rhombohedral Mg3ZnO4 (R-3m) / r2SCAN meta-GGA (remark: doubtful: it includes the strain energy of another functional's geometry) / formation energy -2.67 eV/atom
tetragonal Sr2TiHfO6 (P4/mmm) / SevenNet-0 (machine-learned potential) / formation energy -3.28 eV/atom
monoclinic TaVMoO8 (Cm) / r2SCAN meta-GGA / formation energy -2.49 eV/atom
rhombohedral YScO3 (R-3c) / DFT-LDA / formation energy -3.86 eV/atom
Lu2In3Zn3 (Pmm2) / DFT-LDA (remark: doubtful: it includes the strain energy of another functional's geometry) / formation energy -0.30 eV/atom
monoclinic Hf2Sn2S7Se (Cm) / DFT (PBE) (remark: doubtful: it includes the strain energy of another functional's geometry) / formation energy -0.89 eV/atom
rhombohedral Ca3Mg2Ni13 (R-3m) / DFT (PBE) / formation energy -0.17 eV/atom
Cd2SeTe (R-3m) / rev-vdW-DF2 / formation energy -0.37 eV/atom
Cr2SSe (P4mm) / DFT-LDA / formation energy -0.46 eV/atom
monoclinic As2Sb2SeTe5 (Cm) / PET-MAD-S 1.6 (machine-learned potential) (remark: doubtful: it includes the strain energy of another functional's geometry) / formation energy -0.01 eV/atom
tetragonal Gd2Ru5In9 (I4/mmm) / PBE+U / formation energy -0.10 eV/atom
orthorhombic InGaSbAs (Pmm2) / DFT (PBE) / formation energy -0.18 eV/atom